Calculated properties

Zn2SnO4 (P4122), with 6.25% of Zn replaced by Si (1.5 × 10^21 cm^-3), ordered array of neutral impurities, 4 nearest-neighbor O, pure host's r2SCAN lattice, local symmetry 2, spin-orbit coupling neglected
functional: r2SCAN meta-GGA
remark: the same calculation in HSE06 missed its lab check; another form is close in energy, and other methods may prefer it
calculated shift in band-gap energy when the undoped host is given as many electrons, balanced by a uniform positive background charge: -0.042 eV
increase in the optical gap ΔEg,opt (undoped host, equal electron density in jellium): 1.892 eV
optical mass m_opt with the donors replaced by host atoms and jellium at the same free-electron count: 0.586 m₀
unscreened plasma energy ħω_p of the undoped host at the same electron density in jellium: 2.70 eV